Within r2SCAN+rVV10, the 12-cation-layer α-Al2O3(10-10) slab (corundum, R-3c) in vacuum (indexing cell 4.8 Å × 4.8 Å × 13.0 Å, NH3 uptake of 3 per 62 Å² per side) (remark: not checked against measurements) is found to have a mean bond length in cation layer 1 (counted from the surface, mean of both faces) of 1.874 Å, a mean bond length in cation layer 2 (counted from the surface, mean of both faces) of 1.894 Å, a mean bond length in cation layer 3 (counted from the surface, mean of both faces) of 1.893 Å, a mean bond length in cation layer 4 (counted from the surface, mean of both faces) of 1.900 Å, a mean bond length in cation layer 5 (counted from the surface, mean of both faces) of 1.899 Å and a mean bond length in cation layer 6 (counted from the surface, mean of both faces) of 1.898 Å.
Within rev-vdW-DF2, the band of the antisymmetric N-C stretch of CH3 bonded to N (mixed with the skeletal bend at Si bonded to C, two N and O; the higher in wavenumber of 2 such; one mode per cell) at the reacting site after the step O-H* + SiMe2(NMe2)2 → O-SiMe(NMe2)2* + CH4 on α-cristobalite SiO2(101) slab bearing 4.9 single silanols (≡Si-OH) per square nanometer of surface (cell covering 1.6 square nanometres) (remark: such values missed their lab check in r2SCAN+rVV10; the product may have lower forms) is found to have a harmonic wavenumber of 1179 cm-1.
Within r2SCAN with HSE06 band edges, C on N's site in Al7BN8 (Cm) (an ordered alloy, on the 2a site with 1 B + 3 Al neighbours at a mean 1.83 Å, in the growth that favours it most, with chemical potentials relative to the elements of 0 eV for C and -2.59 eV for N) (remark: the host itself is unstable; the chemical potentials are unsure; an unsure finite-size correction; not checked against measurements) is found to have a formation energy with Fermi level at valence band top (charge +3) of -1.20 eV.
Within transition-state theory on r2SCAN+rVV10, the reaction SiH3(NiPr2) → SiH3* + NiPr2* (SiH3(NiPr2) = (diisopropylamino)silane) on clean (110) facet of Mo (supercell area 1.12 nm², p_gas = 10 Pa) (remark: this method missed its lab check on sticking probabilities; with estimated vibrations) is found to have a log10 of the prefactor of the reaction from the adsorbed state in s⁻¹ (250 °C) of 12.9 and a log10 of the rate constant of the reaction from the adsorbed state in s⁻¹ (250 °C) of 7.2.
Within DFT-r2SCAN, an O atom (bonded to 4 In; 3.90 Å from the defect) at an O vacancy (charge 0; the missing O was bonded to 4 In; nearest metals In at 1.8 Å, In at 2.2 Å, In at 2.3 Å, In at 2.5 Å and In at 3.7 Å) in a-In–Ga–Zn–O with cation ratio In:Ga:Zn = 5:1:3 (remark: not checked against measurements; a learned potential made the glass; with the core hole its sign may differ) is found to have an initial-state O 1s binding-energy shift (relative to its element's mean in the defect-free film) of 0.27 eV and an initial-state O 1s binding-energy shift (relative to the same atom without the defect) of 0.03 eV.
Within r2SCAN on HSE06 geometries, a defect pair of an interstitial H atom and N on a lattice site in diamond (C) (charge +1, spin 1/2, about C3v symmetry, nucleus: C with 4 C at 1.53 to 1.56 Å, 2.53 Å from the atom with the most spin, mean of 6 alike) is found to have a net spin on the atom (in its Voronoi cell) of 0.006 electrons.
the gas-phase ion-pair formation e⁻ + GaCl3(NCMe) → GaCl2(NCMe)⁺ + Cl⁻ + e⁻ (NCMe: acetonitrile) was studied in PBE0-D3(BJ)//ωB97X-D3(BJ) (remark: not checked against measurements), where its thermochemical threshold energy at 0 K equals 7.16 eV.
Within HISS, the N_O defect in amorphous InGaZnO4 with a low mass density of 5.24 g cm⁻³ (O site originally coordinated by two Zn at 1.86 and 1.89 Å and one In at 2.05 Å) (remark: a learned potential made the glass; not checked against measurements, and a related check on crystals missed; one site in one model) is found to have a transition level below conduction band (+1/-1) of 1.30 eV and a transition level above valence band (+1/-1) of 2.17 eV.
Within ωB97M-V/SMD//B3LYP-D4, the oxidative attack of HO2⁻ on the Si–Si bond of the SiH(SiH3)F–SiH3 cluster model of Si in water (multistep oxidation in 1 M etchant with 3 extra explicit solvent waters) (remark: this method missed its lab check; no saddle was found, so a constrained structure stands in for it) is found to have a Gibbs energy of the first transition state relative to the separated reactants (Si-O forms, 25 °C) of 19.6 kJ/mol.
Within rev-vdW-DF2//r2SCAN+rVV10, MoCl5 adsorbed on a full inhibitor layer of (dimethylamino)trimethylsilane (bound by SiMe3(NMe2) + H* → SiC3H9* + C2H7N; 2.0 per nm²), less one molecule per cell, on β-phase Si3N4(0001) covered by 6.0 OH and 6.0 NH per nm² (cell footprint 1.50 nm²) (remark: not checked against measurements; the slab has a lower form) is found to have a molecular adsorption energy (negative if bound) of -1.15 eV.
a free-standing (110)-cut membrane of rutile-structured TiO2 (P42/mnm) comprising 4 cationic layers (biaxially strained by +2%, no adsorbates) was studied in PBEsol on r2SCAN+rVV10 geometries (remark: not checked against measurements), where its surface energy (mean of both faces, relative to the equally strained crystal) equals 0.54 J/m2 and its magnitude of the difference between its faces' vacuum levels equals 0.00 eV.
A surface Al atom (bonded to 6 Ru and 3 Al, and to S of the adsorbate; level with the adsorbate-free surface's top heavy atom) beside reacted COS (split into CO (on Ru) and S (on Al and Ru)) on bare (110) face of RuAl (adsorbed at a surface density of 1.00 × 10¹⁴ per cm²) was studied in r2SCAN+rVV10 (remark: other products may be lower), where its shortest bond length Al-Ru equals 2.53 Å, its longest bond length Al-Ru equals 2.70 Å, its shortest bond length Al-Al equals 2.91 Å, its longest bond length Al-Al equals 3.01 Å and its bond length Al-S (to the adsorbate) equals 2.38 Å.
Within RPBE on r2SCAN geometries, the recoil ejection of SiCl3 from the surface of Si(111):H (1 H per top Si) + 5.2 HCl/nm² (1.15 nm² cell, 0 K, initial velocity along the outward normal given to the whole SiCl3 unit, which is anchored by 1 Si-Si bond and whose Si sits 1.72 Å below the top atom) (remark: the same calculation in r2SCAN missed its lab check on differences between elements' cohesive energies) is found to have a frozen-atom removal energy (to take neutral SiCl3 far away with every atom frozen) of 2.62 eV.
the sublimation Zn2(C6H14NO)2(Et)2(s) → Zn2(C6H14NO)2(Et)2(g) (C6H14NO has SMILES CC([O-])CCN(C)C) (2 formula units per primitive cell of the P-1 molecular crystal) was studied in rev-vdW-DF2 (remark: this method missed its lab check on differences between like compounds; the volume may be wrong, to judge by measurements), where its change in zero-point energy on sublimation equals -3.3 kJ/mol.
The reaction TiBr4 → TiBr3* + Br* on clean (111) facet of Cu (supercell area 0.88 nm², p_gas = 10 Pa) was studied in transition-state theory on r2SCAN+rVV10 (remark: this method missed its lab check on sticking probabilities; a lower path may exist; a structure isn't fully relaxed), where its Arrhenius activation energy of the reaction from the adsorbed state (250 °C) equals 0.13 eV, its log10 of the prefactor of the reaction from the adsorbed state in s⁻¹ (250 °C) equals 12.6, its log10 of the rate constant of the reaction from the adsorbed state in s⁻¹ (250 °C) equals 11.4, its log10 of the reverse rate constant in s⁻¹ (250 °C) equals 10.7 and its log10 of the forward rate per site in s⁻¹, ignoring the reverse reaction (250 °C) equals 4.1.
Within r2SCAN+rVV10, P42/nmc-phase Hf0.5Zr0.5O2 whose cation sites are 9.38% Pb and whose O sites are 4.69% vacant, the vacancies compensating the dopant (stress-free, Zr15Hf14Pb3O61 SQS supercell, one configuration) (remark: the tetragonal cell is distorted, and is tetragonal only on average) is found to have a density of 8.297 g/cm³ and an effective polar phonon frequency of 265 cm-1.